DFT results

crystal  case  functional  remark  trap energy E_T − E_V for the 0/-1 transition, with E_V of 4H-SiC [eV]
Si vacancy with 3 N in place of 3 C beside it near the interface of SiO2 on the polar faces of 4H-SiC  3.2 Å into the 4H-SiC from interface 1, the Si face, (0001), of 4H-SiC against SiO2  r²SCAN  one site in one model; the same calculation in HSE06 missed its lab check  1.05